Simulation summary

When AlMnNb (space group P63/mmc) is calculated with PBEsol (remark: doubtful), the density of states within about 0.2 eV of the Fermi level is 0.724 states/eV per atom. We ran PBEsol on Zr2ZnGa5 (space group Cmmm) and found that its density of states within about 0.2 eV of the Fermi level is 0.467 states/eV per atom, its shear modulus (Hill average) is 74.40 GPa, its Young's modulus (Hill average) is 181.9 GPa, its Poisson's ratio (Hill average) is 0.222, its longitudinal speed of sound in a polycrystal is 5.324 km/s and its transverse speed of sound in a polycrystal is 3.181 km/s.